Simulation summary

When In7NAs6 [R3m] (-0.8% biaxial strain in the (0001) plane) is calculated with MACE-MPA-0 (machine-learned potential), the energy relative to the unstrained cell is 1.198 meV/atom and the mean in-plane stress, positive in tension is -0.878 GPa.
When PbHg3SSe3 [P3m1] (-1.5% biaxial strain in the (0001) plane) is calculated with vdW-DF, the energy relative to the unstrained cell is 2.782 meV/atom and the mean in-plane stress, positive in tension is -0.885 GPa.